compound & case & functional & remark & result \\
\hline
reaction Ir(MeCp)(chd)* → Ir(chd)* + (MeCp)* on Ir(211) & chd: 1,3-cyclohexadiene & optB88-vdW//rev-vdW-DF2 & this method puts whole depositions too far uphill & reaction energy (each species adsorbed separately) -1.38 eV \\
dissociation NiI* → Ni* + I* on Ni/Si-terminated NiSi(111) & - & optB88-vdW//rev-vdW-DF2 & this method puts whole depositions too far uphill & reaction energy (each species adsorbed separately) 0.08 eV \\
splitting of surface-bound NH$_2$ into surface-bound NH and one hydrogen adatom on the (001) face of beta-Mo$_2$N terminated by molybdenum and nitrogen & - & RPBE//rev-vdW-DF2 & not checked against measurements & reaction energy (each species adsorbed separately) -0.09 eV \\
otherwise H-covered 4H-SiC(000-1) & reaction SiH3* + H* → SiH2* + H2(g) (elimination from an adsorbed fragment; the group's H leaves with the other site's H) at two neighbouring top atoms (C-SiH3 and C-H), 0.98 nm² cell & r2SCAN+rVV10 & not checked against measurements & reaction energy (to the separated products) 2.01 eV; reaction energy (to the adsorbed products, before desorption) 1.95 eV; desorption energy of the gaseous product 0.06 eV \\
adsorbed TiF$_2$ + adsorbed H → adsorbed TiF + adsorbed HF on Al-terminated Al$_3$Ti(110) & - & rev-vdW-DF2 & this method puts whole depositions too far uphill & reaction energy (each species adsorbed separately) 2.09 eV \\
the reaction Nb(CH3O)2* → Nb(CH3O)* + CH3O* on Si-terminated NbSi2(10-12) & - & r2SCAN+rVV10//rev-vdW-DF2 & this method puts whole depositions too far uphill & reaction energy (each species adsorbed separately) -0.38 eV \\
CH$_2$CCHCCH$_2$* + O* -> CH$_2$CCHCCH* + OH* on Mo (111) & - & optB88-vdW//rev-vdW-DF2 & not checked against measurements & reaction energy (each species adsorbed separately) 0.40 eV \\
reaction AlCpI* → AlI* + (Cp)* on Al/Ir-terminated IrAl(110) & - & r2SCAN+rVV10//rev-vdW-DF2 & this method puts whole depositions too far uphill & reaction energy (each species adsorbed separately) 0.35 eV \\